amorphous indium-zinc oxide (1:1 In:Zn), O atom (of a hydroxyl; neighbours Zn at 2.02 Å (which has 4 O), In at 2.21 Å (6 O), Zn at 2.27 Å (5 O); H at 0.990 Å; 0.99 Å from the defect) at interstitial H (charge +1; as a hydroxyl; nearest metals Zn at 2.4 Å, In at 2.5 Å, Zn at 2.6 Å, In at 2.6 Å and In at 2.7 Å) by r2SCAN (remark: not checked against measurements; a learned potential made the glass; without the cell's charged background, about 0.2 eV higher per unit of positive charge; with the core hole its sign may differ) -> ΔE_B(O 1s, initial state) with respect to the pristine-film O average 0.59 eV, change in the atom's initial-state O 1s binding energy on introducing the defect 0.69 eV
amorphous indium-zinc oxide (1:3 In:Zn), O atom (neighbours Zn at 1.98 Å (which has 4 O), Zn at 2.00 Å (4 O), Zn at 2.06 Å (4 O), Zn at 2.09 Å (4 O)), defect-free, quenched sample 1 by r2SCAN (remark: not checked against measurements; a learned potential made the glass) -> ΔE_B(O 1s, initial state) with respect to the pristine-film O average 0.02 eV
InGaZnO4 quenched into the amorphous state at 3 K ps⁻¹, O atom (bonded to 1 In and 2 Ga; to 2 In and 2 Ga without the defect; 2.63 Å from the defect) at an O vacancy (charge +2; the missing O was bonded to 3 In; nearest metals In at 2.3 Å, In at 2.6 Å, In at 2.7 Å, Ga at 2.8 Å and Ga at 3.1 Å) by r2SCAN (remark: not checked against measurements; a learned potential made the glass; without the cell's charged background, about 0.2 eV higher per unit of positive charge; with the core hole its sign may differ) -> ΔE_B(O 1s, initial state) with respect to the pristine-film O average 0.21 eV, change in the atom's initial-state O 1s binding energy on introducing the defect -0.01 eV
a-In2O3, O atom (bonded to 3 In; 2.75 Å from the defect) at an O vacancy holding two H (charge 0; as two H on metals; the missing O was bonded to 4 In; nearest metals In at 1.8 Å, In at 2.4 Å, In at 2.5 Å, In at 3.1 Å and In at 3.7 Å) by r2SCAN (remark: not checked against measurements; a learned potential made the glass; with the core hole its sign may differ) -> ΔE_B(O 1s, initial state) with respect to the pristine-film O average -0.58 eV, change in the atom's initial-state O 1s binding energy on introducing the defect -0.29 eV
amorphous multicomponent oxide with In, Ga and Zn cations in a mole ratio of 1:2:1, O atom (bonded to 2 In and 1 Ga; 2.60 Å from the defect) at an O vacancy holding one H (charge -1; as H on metal; the missing O was bonded to 1 In, 2 Ga and 1 Zn; nearest metals Ga at 1.6 Å, In at 1.8 Å, Ga at 2.1 Å, Zn at 2.6 Å and Zn at 3.6 Å) by r2SCAN (remark: not checked against measurements; a learned potential made the glass; metals trap two of the electrons, and in HSE06 such forms are almost never as stable as charge +1; without the cell's charged background, about 0.2 eV higher per unit of positive charge; with the core hole its sign may differ) -> ΔE_B(O 1s, initial state) with respect to the pristine-film O average -0.70 eV, change in the atom's initial-state O 1s binding energy on introducing the defect -0.12 eV
amorphous multicomponent oxide with In, Ga and Zn cations in a mole ratio of 2:1:3, O atom (bonded to 1 In, 1 Ga and 2 Zn; 3.10 Å from the defect) at interstitial H (charge -1; as H on metal; nearest metals Zn at 1.6 Å, Zn at 1.9 Å, Zn at 2.1 Å, Zn at 2.3 Å and Zn at 3.0 Å) by r2SCAN (remark: not checked against measurements; a learned potential made the glass; usually not the lowest form at this charge; without the cell's charged background, about 0.2 eV higher per unit of positive charge; with the core hole its sign may differ) -> ΔE_B(O 1s, initial state) with respect to the pristine-film O average -0.09 eV, change in the atom's initial-state O 1s binding energy on introducing the defect -0.03 eV
amorphous multicomponent oxide with In, Ga and Zn cations in a mole ratio of 2:1:1, O atom (bonded to 1 In and 2 Ga; to 1 In, 2 Ga and 1 Zn without the defect; 2.02 Å from the defect) at an O vacancy (charge +2; the missing O was bonded to 2 In, 1 Ga and 1 Zn; nearest metals Zn at 2.2 Å, Ga at 2.4 Å, In at 2.4 Å, In at 2.6 Å and Zn at 3.5 Å) by r2SCAN (remark: not checked against measurements; a learned potential made the glass; without the cell's charged background, about 0.2 eV higher per unit of positive charge; with the core hole its sign may differ) -> ΔE_B(O 1s, initial state) with respect to the pristine-film O average 0.48 eV, change in the atom's initial-state O 1s binding energy on introducing the defect 0.69 eV
amorphous Ga2O3, O atom (bonded to 3 Ga; 3.22 Å from the defect) at an O vacancy holding one H (charge -1; as H on metal; the missing O was bonded to 3 Ga; nearest metals Ga at 1.6 Å, Ga at 1.6 Å, Ga at 2.1 Å, Ga at 3.3 Å and Ga at 3.4 Å) by r2SCAN (remark: not checked against measurements; a learned potential made the glass; metals trap two of the electrons, and in HSE06 such forms are almost never as stable as charge +1; without the cell's charged background, about 0.2 eV higher per unit of positive charge; with the core hole its sign may differ) -> ΔE_B(O 1s, initial state) with respect to the pristine-film O average -0.14 eV, change in the atom's initial-state O 1s binding energy on introducing the defect -0.40 eV
amorphous In-Ga-Zn oxide (In:Ga:Zn = 4:2:3), O atom (bonded to 1 In, 2 Ga and 1 Zn; 2.92 Å from the defect) at an O vacancy holding two H (charge 0; as two H on metals; the missing O was bonded to 3 In; nearest metals In at 2.0 Å, In at 2.2 Å, In at 2.3 Å, Ga at 3.0 Å and Zn at 3.1 Å) by r2SCAN (remark: not checked against measurements; a learned potential made the glass; with the core hole its sign may differ) -> ΔE_B(O 1s, initial state) with respect to the pristine-film O average 0.61 eV, change in the atom's initial-state O 1s binding energy on introducing the defect -0.10 eV
amorphous multicomponent oxide with In, Ga and Zn cations in a mole ratio of 1:3:2, O atom (neighbours Ga at 1.85 Å (which has 4 O), Ga at 1.89 Å (4 O), Zn at 1.98 Å (4 O)), defect-free, quenched sample 1 by r2SCAN (remark: not checked against measurements; a learned potential made the glass) -> ΔE_B(O 1s, initial state) with respect to the pristine-film O average 0.02 eV
amorphous gallium-zinc oxide (1:5 Ga:Zn), O atom (bonded to 1 Ga and 2 Zn; 2.93 Å from the defect) at an O vacancy holding one H (charge +1; as H on metal; the missing O was bonded to 1 Ga and 2 Zn; nearest metals Ga at 1.9 Å, Zn at 2.0 Å, Zn at 2.6 Å, Zn at 2.8 Å and Zn at 2.9 Å) by r2SCAN (remark: not checked against measurements; a learned potential made the glass; includes a lasting rearrangement of the glass; without the cell's charged background, about 0.2 eV higher per unit of positive charge; with the core hole its sign may differ) -> ΔE_B(O 1s, initial state) with respect to the pristine-film O average -0.42 eV, change in the atom's initial-state O 1s binding energy on introducing the defect 0.20 eV
amorphous In-Ga oxide (In:Ga = 3:1), O atom (bonded to 3 In; 3.89 Å from the defect) at interstitial H (charge -1; as a hydroxyl; nearest metals In at 2.5 Å, In at 2.7 Å, In at 2.7 Å, In at 2.7 Å and In at 2.8 Å) by r2SCAN (remark: not checked against measurements; a learned potential made the glass; it may ionize in a larger cell; metals trap two of the electrons, and in HSE06 such forms are almost never as stable as charge +1; without the cell's charged background, about 0.2 eV higher per unit of positive charge; with the core hole its sign may differ) -> ΔE_B(O 1s, initial state) with respect to the pristine-film O average -0.07 eV, change in the atom's initial-state O 1s binding energy on introducing the defect 0.04 eV